DFT results

Crystal, Symmetry, Theory, Remark, Maximum zone-center phonon frequency (no LO-TO splitting) [cm⁻¹]
Ba3SnO4, Pmm2, SevenNet-0 (machine-learned potential), doubtful: it relaxed to a cell whose proportions differ from the given one's by over 8%; without LO-TO splitting, 335